{"compound": "tetragonal Cs₂RuO₂Cl₄", "space_group": "I4/mmm, no. 139", "system": "(101) surface plane, 11.6 Å thick film", "method": "r²SCAN+rVV10", "ionization potential [eV]": 6.30}
{"compound": "orthorhombic Ca₂ZnO₃", "space_group": "Cmc2₁, no. 36", "system": "(110) surface plane, 11.2 Å thick film", "method": "r²SCAN+D3(BJ)", "remark": "doubtful: the cells may differ in a second way, such as a distortion that only some of them made, so their differences needn't come from the stated change", "surface energy per unit area [J m-2]": 1.54}